formula & symmetry & system & theory & remark & heat of formation [eV per atom] \\
\hline
Ni2Rh3 & R-3m & - & MACE-MPA-0 (machine-learned potential) & - & 0.1 \\
Zn4PbS3Se2 & Imm2 & - & DFT-r2SCAN & - & -0.8 \\
Ta2Sn2O7 & C2/m & - & DFT (LDA) & - & -2.7 \\
Hf2TiLiO6 & I4/m & - & RPA@r²SCAN & - & -2.8 \\
GaRh3 & Fm-3m & - & DFT-PBEsol & - & -0.1 \\
LuScCu2Si2 & P-6m2 & - & DFT-PBEsol & - & -0.7 \\
AlRuZr4C2 & P-6m2 & - & vdW-DF2 & doubtful: it includes the strain energy of another functional's geometry & -0.6 \\
PtRe3S4Te4 & R3m & - & BEEF-vdW & doubtful: it includes the strain energy of another functional's geometry & -0.3 \\
CuCo9Fe2 & P4/mmm & - & DFT-r2SCAN & - & 0.0 \\
Y2Ag2MgGa2 & P1 & P1 order & DFT-HSE06 & doubtful: it includes the strain energy of another functional's geometry & -0.4 \\
PbTi2N & R-3m & - & rev-vdW-DF2 & doubtful: it includes the strain energy of another functional's geometry & -1.0 \\
Ga2Au3 & P-3m1 & - & DFT-HSE06 & doubtful: it includes the strain energy of another functional's geometry & -0.1 \\
Pb2Ag2La & I4/mmm & - & DFT (LDA) & doubtful: it includes the strain energy of another functional's geometry & -0.2 \\
ZrHf3Si2Te2 & P3m1 & - & rSCAN & doubtful: it includes the strain energy of another functional's geometry & -0.9 \\
CoFeTi2 & P4/mmm & - & rMS-RPBEl & doubtful: it includes the strain energy of another functional's geometry & -0.4 \\
BaSrRhGe & R3m & - & optB88-vdW & doubtful: it includes the strain energy of another functional's geometry & -0.6 \\
Fe7Ge & I4/mmm & - & PET-OMat-S (machine-learned potential) & - & 0.0 \\
Zn5Pb3S6Te2 & P3m1 & - & DFT-r2SCAN & - & -0.6 \\
NbZnLaPbO6 & R3 & - & DFT-PBEsol & - & -2.4 \\
C10H8Br2F2Sb2Pd & P-1 & - & BEEF-vdW & doubtful: it includes the strain energy of another functional's geometry & 0.0 \\
PbAg4 & C2/m & - & MS-PBEl & - & 0.1 \\
Y2LaO4I & P4/mmm & - & MS2 & - & -3.3 \\
TiZr2Se3Te3 & P3m1 & - & rev-vdW-DF2 & - & -1.1 \\
Sn4AlMg3 & Pmmm & - & DFT-r2SCAN & - & 0.0 \\